SnIn2Au2Pd3 (R3m) / r²SCAN / density of electronic states g(E) within roughly 0.2 eV on either side of the Fermi level 0.339 states/eV per atom